Task: estimate the rev-vdW-DF2 result for Rh substituted for one Ta atom 3.3 Å beneath the N-terminated (10-11) surface of ε-TaN.
Answer: perpendicular height of rhodium measured from the outermost atoms of the clean surface -2.98 angstrom, Rh displacement from the ideal lattice site 0.43 angstrom, shortest d(Rh–N) 2.07 angstrom, shortest d(Rh–Ta) 2.51 angstrom, Rh Bader charge -0.02 e and max. host atom displacement 0.09 angstrom